PBEsol on HSE06 geometries gives a Hg atom occupying a Ga lattice site (Hg_Ga) in monoclinic IGZO (space group P2/m) (Ga and Zn ordered in rows, charge 0, spin 1/2, about Cs symmetry, nucleus: Ga with 5 O at 1.90 to 2.02 Å, 1.93 Å from the atom with the most spin) (remark: the isotropic part lacks core polarization) a ⁶⁹Ga isotropic hyperfine coupling of -32.5 MHz and an axial hyperfine coupling constant b of ⁶⁹Ga (with A∥ = a + 2b) of -0.33 MHz.
DD-PBE0 on HSE06 geometries gives a N antisite on the Ga site (N_Ga) in wurtzite gallium(III) nitride (space group P6₃mc) (charge -1, spin 1/2, about Cs symmetry, nucleus: Ga with 4 N at 1.92 to 1.99 Å, 2.75 Å from the atom with the most spin, mean of 2 alike) (remark: the isotropic part lacks core polarization) a ⁶⁹Ga isotropic hyperfine coupling of 181 MHz and an axial hyperfine coupling constant b of ⁶⁹Ga (with A∥ = a + 2b) of 10.2 MHz.
PBEsol on HSE06 geometries gives a Ga-site vacancy (V_Ga) in monoclinic gallium(III) oxide (charge 0, spin 1/2, on the Ga site with 4 O at a mean 1.84 Å, about C1 symmetry, nucleus: Ga with 5 O at 1.88 to 2.10 Å, 3.79 Å from the atom with the most spin) (remark: this charge is never the stable one; the isotropic part lacks core polarization) a ⁶⁹Ga isotropic hyperfine coupling of -5.21 MHz and an axial hyperfine coupling constant b of ⁶⁹Ga (with A∥ = a + 2b) of 0.83 MHz.